Calculated properties

CaPd3Au2 (R-3m, rhombohedral), (0001)-oriented surface, 7.0 Å thick layer by AM05 => work function 3.38 eV
Zr4Ru (I4/m, tetragonal), (101)-oriented surface, 12.1 Å thick layer by optB88-vdW => DOS near EF (about ±0.2 eV) 1.119 states/eV per atom
Zn3HgSe2Te2 (Cm, monoclinic) by PET-OMAD-S (machine-learned potential) => B0 51 GPa
Heusler Co2MnGa, W_Ga, site fraction 1/8 by r²SCAN+rVV10 => substitutional energy 0.30 eV
MgPt2Ni (I4/mmm, tetragonal), (100)-oriented surface, 5.9 Å thick layer by r2SCAN meta-GGA => DOS near EF (about ±0.2 eV) 0.670 states/eV per atom, spin polarisation near the Fermi level -40.20 %, largest single-site spin moment (m_max) 1.068 μ_B
CsAlSe2 (C2/c, monoclinic), (100)-oriented surface, 10.6 Å thick layer by r2SCAN meta-GGA => surface energy σ 0.22 J/m2
Y2S3 (Pnma, orthorhombic), (010)-oriented surface, 7.7 Å thick layer by r2SCAN meta-GGA => surface energy σ 0.83 J/m2
Mn3ReAu4Ga8 (Fmm2) by r2SCAN meta-GGA => DOS near EF (about ±0.4 eV) 0.346 states/eV per atom, spin polarisation near the Fermi level -5.44 %, largest single-site spin moment (m_max) 3.460 μ_B
Ta4NbC5, slab cut parallel to the (001) plane, around 9 angstroms thick, outermost tantalum swapped out for titanium by HSE06 hybrid DFT => theoretical VBM–CBM gap 0.00 eV
Co5Ni2Al7 (C2/m, monoclinic), Co_Ni^{0}, 28-atom supercell, referenced to the pure elements by DFT (PBEsol) => formation energy 0.03 eV
Mg2Cd3S4Te (R3m, rhombohedral) by DFT (PBEsol) => atomic volume 25.7 Å3/atom
Ti2NbRh3 (P4/mmm, tetragonal), (110)-oriented surface, 6.2 Å thick layer by HSEsol+SOC (remark: doubtful: it includes the strain energy of another functional's geometry) => surface energy σ 2.34 J/m2
MgCu2SiS4 (Pmn21), Ta substituting for Cu, 1 in 8 by HSE06 hybrid DFT => unit cell dimension a 7.588 Å, b lattice parameter 6.553 Å, lattice constant c 6.204 Å, average distance from the dopant site to its 4 nearest neighbors 2.414 Å, volumetric strain based on volume per atom 1.614 %
Co2HfSi2 (I4/mmm, tetragonal), Ir_Hf, 11.1% Ir doping by r2SCAN meta-GGA => unit cell dimension a 3.702 Å, lattice constant c 9.557 Å, average distance from the dopant site to its 16 nearest neighbors 2.984 Å, volumetric strain based on volume per atom 0.210 %
InBi3Te4 (I4/mmm, tetragonal) by DFT (PBEsol) => DOS near EF (about ±0.2 eV) 0.517 states/eV per atom
Ba2TiTaO6 (Fm-3m, cubic), Ta_Ti^{0}, 40-atom supercell, referenced to the pure elements by r2SCAN meta-GGA (remark: doubtful) => formation energy 1.66 eV
Rh6CuAg7 (Amm2, orthorhombic) by DFT (PBEsol) => total magnetic moment per atom 0.04 μB/atom
Pb5CdS6 (P-3m1, trigonal) by MS-PBEl => hole effective mass mh* harmonically averaged over directions 0.224 mₑ
YB6 (Pm-3m, cubic), N_B, site fraction 1/48 by r2SCAN meta-GGA (remark: doubtful) => substitutional energy 2.71 eV
SrRh2As2 (P21/c, monoclinic), (001)-oriented surface, 8.4 Å thick layer by HSE06 hybrid DFT => DOS near EF (about ±0.2 eV) 0.183 states/eV per atom
MgNi5As2 (C2/m) by DFT (PBEsol) => atomic volume 13.0 Å3/atom
Au3InAl (P21/m, monoclinic) by HSE06 hybrid DFT (remark: doubtful: it includes the strain energy of another functional's geometry) => formation energy from the elements -0.25 eV/atom
Pt2BiSe3 (R-3m, rhombohedral), In_Bi, site fraction 1/4 by rVV10 => DOS near EF (about ±0.4 eV) 0.422 states/eV per atom
Rb2PtTe2 (C2/m, monoclinic), Li_Pt, site fraction 1/7 by DD-PBE0 => theoretical largest energy gap near the Fermi level 1.365 eV, theoretical energy separation between the highest filled and lowest empty states 0.300 eV, largest single-site spin moment (m_max) 0.083 μ_B
Ta2Mo3CrC6 (P3m1, trigonal), V_Mo^{0} (site 2 of 3), 48-atom supercell, referenced to the pure elements by r2SCAN meta-GGA => formation energy 5.85 eV
Sc2S3 (Fddd, orthorhombic), (010)-oriented surface, 7.7 Å thick layer by HSE06 hybrid DFT => conduction band minimum below the vacuum level 3.91 eV
AgAuCuSn (P3m1, trigonal), (11-20)-oriented surface, 8.4 Å thick layer by DFT (PBEsol) => surface energy σ 0.86 J/m2
Zr5Pb3Sb (P63/mcm), In substituting for Pb, 1 in 12 by r²SCAN+SOC => DOS near EF (about ±0.4 eV) 0.504 states/eV per atom
Cs2TaOCl5 (I4mm), neutral Cs interstitial, 36-atom cell by HSE06 hybrid DFT (remark: doubtful) => net spin magnetization integrated over the cell 1 μ_B
Ca8BiSb5 (I-4, tetragonal), Al_Sb (site 1 of 2), site fraction 1/10 by DFT (PBEsol) => substitutional energy 1.93 eV
Pd4Ag5 (I4/mmm, tetragonal), Mg_Ag (next to 6 Ag and 6 Pd), site fraction 1/15 by r²SCAN+SOC (remark: doubtful) => DOS near EF (about ±0.4 eV) 0.393 states/eV per atom
HfAuZn4 (P6/mmm, hexagonal), Au_Hf^{0}, cell size N_atoms = 36 by HSEsol => DOS near EF (about ±0.4 eV) 0.285 states/eV per atom